Computed values

We ran rev-vdW-DF2//r2SCAN+rVV10 on the reaction Al(dmae)3* + 3 H* (on O) → Al vacancy holding 3 H + Al(dmae)3(g) (dmae = 2-dimethylaminoethoxide) at a top Al atom (originally bonded to 3 O) on bare alpha-Al2O3(0001) (A = 1.37 nm² per surface cell) (remark: not checked against measurements; a state may be metastable; crowded by its periodic images) and found that its etch product desorption energy is 5.85 eV.